Relaxed structures from a DFT study of SiH2I2 adsorbed on Si-terminated tetragonal MoSi2(112) precovered with 8.1 Cl per nm²

They can include metastable forms and reference structures, such as a clean host or a free molecule. Learned potentials proposed many of the starting structures, and made any amorphous part.

A slab (Cl10H2I2Mo24Si61), relaxed in rev-vdW-DF2 with the first 48 atoms held:
99
Lattice="12.8556 0 0 -3.222 9.6417 0 0 0 27.5" pbc="T T F"
Si 3.178 3.18 6
Si 9.606 3.18 6
Si -0.039 6.394 6
Si 6.389 6.394 6
Si 3.172 9.608 6
Si 9.6 9.608 6
Si 5.609 2.397 6.673
Si 12.036 2.397 6.673
Si 2.392 5.611 6.673
Si 8.82 5.611 6.673
Si -0.825 8.825 6.673
Si 5.603 8.825 6.673
Mo 1.581 1.583 7.321
Mo 8.009 1.583 7.321
Mo 4.793 4.797 7.321
Mo 11.22 4.797 7.321
Mo 1.576 8.011 7.321
Mo 8.004 8.011 7.321
Si 3.982 0.769 7.968
Si 10.41 0.769 7.968
Si 0.765 3.983 7.968
Si 7.193 3.983 7.968
Si 3.977 7.197 7.968
Si 10.404 7.197 7.968
Si 3.196 3.199 8.641
Si 9.624 3.199 8.641
Si -0.02 6.413 8.641
Si 6.407 6.413 8.641
Si 3.191 9.627 8.641
Si 9.619 9.627 8.641
Mo 5.597 2.385 9.289
Mo 12.024 2.385 9.289
Mo 2.38 5.599 9.289
Mo 8.808 5.599 9.289
Mo -0.836 8.813 9.289
Mo 5.591 8.813 9.289
Si 1.57 1.571 9.937
Si 7.997 1.571 9.937
Si 4.781 4.785 9.937
Si 11.209 4.785 9.937
Si 1.564 7.999 9.937
Si 7.992 7.999 9.937
Si 4 0.787 10.609
Si 10.428 0.787 10.609
Si 0.784 4.001 10.609
Si 7.212 4.001 10.609
Si 3.995 7.215 10.609
Si 10.423 7.215 10.609
Mo 3.197 3.194 11.239
Mo 9.601 3.194 11.229
Mo 3.183 9.618 11.224
Mo -0.025 6.404 11.266
Mo 6.406 6.39 11.282
Mo 9.607 9.612 11.273
Si 5.615 2.369 11.881
Si 2.412 5.602 11.865
Si 8.755 5.659 11.889
Si -0.822 8.826 11.873
Si 5.581 8.831 11.895
Si 12.002 2.378 12.036
Si 8.021 1.612 12.535
Si -1.458 4.739 12.56
Si 1.608 1.612 12.666
Si 4.797 4.772 12.703
Si 1.629 8.055 12.677
Si 8.037 8.025 12.772
Mo 4.013 0.786 13.127
Mo 3.987 7.218 13.109
Mo 10.37 0.798 13.196
Mo 7.228 3.929 13.222
Mo 0.882 4.04 13.176
Mo -2.384 7.231 13.183
Si 3.228 3.112 13.801
Si 0.086 6.403 13.828
Si 6.276 6.679 13.824
Si -3.07 9.553 13.791
Si 9.58 4.837 13.969
Si 2.981 9.347 14.37
Si 5.745 2.205 14.459
Si 9.168 2.597 14.514
Si 2.669 5.532 14.477
Si -0.533 8.71 14.482
Si 5.476 9 14.537
Si 11.768 1.357 15.145
Cl 0.009 3.222 15.441
Cl 6.755 5.275 15.389
Cl 9.827 6.376 15.539
Cl 2.405 8.763 16.321
Cl 5.402 2.495 16.505
Cl -0.944 8.889 16.528
Cl 8.899 2.601 16.594
Cl 2.754 5.296 16.553
Cl 5.725 8.569 16.574
H -0.417 5.729 16.977
Cl 11.829 0.688 17.083
Si -0.343 5.891 18.455
H 0.585 6.981 18.848
I 10.259 6.436 19.277
I 0.442 3.781 19.427

A slab (Cl10H2I2Mo24Si61), relaxed in rev-vdW-DF2 with the first 48 atoms held:
99
Lattice="12.8556 0 0 -3.222 9.6417 0 0 0 27.5" pbc="T T F"
Si 3.178 3.18 6
Si 9.606 3.18 6
Si -0.039 6.394 6
Si 6.389 6.394 6
Si 3.172 9.608 6
Si 9.6 9.608 6
Si 5.609 2.397 6.673
Si 12.036 2.397 6.673
Si 2.392 5.611 6.673
Si 8.82 5.611 6.673
Si -0.825 8.825 6.673
Si 5.603 8.825 6.673
Mo 1.581 1.583 7.321
Mo 8.009 1.583 7.321
Mo 4.793 4.797 7.321
Mo 11.22 4.797 7.321
Mo 1.576 8.011 7.321
Mo 8.004 8.011 7.321
Si 3.982 0.769 7.968
Si 10.41 0.769 7.968
Si 0.765 3.983 7.968
Si 7.193 3.983 7.968
Si 3.977 7.197 7.968
Si 10.404 7.197 7.968
Si 3.196 3.199 8.641
Si 9.624 3.199 8.641
Si -0.02 6.413 8.641
Si 6.407 6.413 8.641
Si 3.191 9.627 8.641
Si 9.619 9.627 8.641
Mo 5.597 2.385 9.289
Mo 12.024 2.385 9.289
Mo 2.38 5.599 9.289
Mo 8.808 5.599 9.289
Mo -0.836 8.813 9.289
Mo 5.591 8.813 9.289
Si 1.57 1.571 9.937
Si 7.997 1.571 9.937
Si 4.781 4.785 9.937
Si 11.209 4.785 9.937
Si 1.564 7.999 9.937
Si 7.992 7.999 9.937
Si 4 0.787 10.609
Si 10.428 0.787 10.609
Si 0.784 4.001 10.609
Si 7.212 4.001 10.609
Si 3.995 7.215 10.609
Si 10.423 7.215 10.609
Mo 3.197 3.194 11.238
Mo 9.602 3.195 11.232
Mo 3.183 9.618 11.224
Mo -0.025 6.404 11.265
Mo 6.406 6.39 11.281
Mo 9.607 9.612 11.275
Si 5.615 2.369 11.88
Si 2.412 5.603 11.865
Si 8.756 5.658 11.892
Si -0.823 8.824 11.873
Si 5.581 8.831 11.895
Si 12.003 2.378 12.036
Si 8.018 1.61 12.534
Si -1.458 4.739 12.562
Si 1.608 1.61 12.666
Si 4.795 4.773 12.702
Si 1.629 8.055 12.681
Si 8.036 8.024 12.775
Mo 4.012 0.786 13.126
Mo 3.987 7.218 13.109
Mo 10.37 0.798 13.197
Mo 7.225 3.93 13.22
Mo 0.884 4.04 13.173
Mo -2.385 7.23 13.187
Si 3.227 3.114 13.798
Si 0.085 6.404 13.826
Si 6.276 6.674 13.823
Si -3.071 9.552 13.794
Si 9.579 4.83 13.975
Si 2.984 9.354 14.371
Si 5.73 2.215 14.459
Si 9.152 2.589 14.512
Si 2.664 5.537 14.479
Si -0.533 8.713 14.485
Si 5.479 8.996 14.536
Si 11.765 1.36 15.146
Cl 0.031 3.218 15.435
Cl 6.755 5.273 15.39
Cl 9.828 6.379 15.553
Cl 2.418 8.774 16.322
Cl 5.363 2.507 16.5
Cl -0.931 8.881 16.525
Cl 8.817 2.534 16.58
Cl 2.722 5.305 16.55
Cl 5.739 8.554 16.569
Cl 11.819 0.731 17.099
H -0.269 5.903 17.211
H 10.903 4.171 17.7
Si -1.012 5.168 18.271
I 10.517 6.787 19.552
I 0.61 3.967 19.66

A slab (Cl10H2I2Mo24Si61), relaxed in rev-vdW-DF2 with the first 48 atoms held:
99
Lattice="12.8556 0 0 -3.222 9.6417 0 0 0 27.5" pbc="T T F"
Si 3.178 3.18 6
Si 9.606 3.18 6
Si -0.039 6.394 6
Si 6.389 6.394 6
Si 3.172 9.608 6
Si 9.6 9.608 6
Si 5.609 2.397 6.673
Si 12.036 2.397 6.673
Si 2.392 5.611 6.673
Si 8.82 5.611 6.673
Si -0.825 8.825 6.673
Si 5.603 8.825 6.673
Mo 1.581 1.583 7.321
Mo 8.009 1.583 7.321
Mo 4.793 4.797 7.321
Mo 11.22 4.797 7.321
Mo 1.576 8.011 7.321
Mo 8.004 8.011 7.321
Si 3.982 0.769 7.968
Si 10.41 0.769 7.968
Si 0.765 3.983 7.968
Si 7.193 3.983 7.968
Si 3.977 7.197 7.968
Si 10.404 7.197 7.968
Si 3.196 3.199 8.641
Si 9.624 3.199 8.641
Si -0.02 6.413 8.641
Si 6.407 6.413 8.641
Si 3.191 9.627 8.641
Si 9.619 9.627 8.641
Mo 5.597 2.385 9.289
Mo 12.024 2.385 9.289
Mo 2.38 5.599 9.289
Mo 8.808 5.599 9.289
Mo -0.836 8.813 9.289
Mo 5.591 8.813 9.289
Si 1.57 1.571 9.937
Si 7.997 1.571 9.937
Si 4.781 4.785 9.937
Si 11.209 4.785 9.937
Si 1.564 7.999 9.937
Si 7.992 7.999 9.937
Si 4 0.787 10.609
Si 10.428 0.787 10.609
Si 0.784 4.001 10.609
Si 7.212 4.001 10.609
Si 3.995 7.215 10.609
Si 10.423 7.215 10.609
Mo 3.197 3.194 11.24
Mo 9.601 3.194 11.229
Mo 3.183 9.618 11.225
Mo -0.026 6.404 11.263
Mo 6.406 6.39 11.282
Mo 9.608 9.612 11.275
Si 5.615 2.369 11.88
Si 2.412 5.603 11.866
Si 8.756 5.658 11.891
Si -0.822 8.825 11.873
Si 5.58 8.831 11.895
Si 12.002 2.377 12.036
Si 8.019 1.611 12.535
Si -1.459 4.739 12.558
Si 1.608 1.612 12.667
Si 4.796 4.773 12.703
Si 1.629 8.056 12.681
Si 8.038 8.025 12.772
Mo 4.013 0.787 13.129
Mo 3.985 7.217 13.112
Mo 10.371 0.797 13.196
Mo 7.227 3.93 13.218
Mo 0.881 4.04 13.172
Mo -2.384 7.231 13.185
Si 3.227 3.117 13.801
Si 0.084 6.403 13.821
Si 6.275 6.68 13.82
Si -3.068 9.553 13.795
Si 9.581 4.831 13.972
Si 2.986 9.359 14.37
Si 5.734 2.219 14.459
Si 9.159 2.59 14.513
Si 2.649 5.543 14.485
Si -0.528 8.707 14.485
Si 5.479 9 14.538
Si 11.768 1.366 15.141
Cl 0.006 3.233 15.437
Cl 6.764 5.277 15.378
Cl 9.836 6.374 15.543
Cl 2.426 8.786 16.324
Cl 5.386 2.518 16.505
Cl -0.916 8.846 16.533
Cl 8.865 2.568 16.586
Cl 2.668 5.319 16.562
Cl 5.745 8.556 16.571
Cl 11.828 0.723 17.094
I -1.059 5.086 18.66
H 10.117 7.86 18.709
I 7.776 5.657 19.07
Si 10.017 6.58 19.455
H 10.195 6.769 20.917
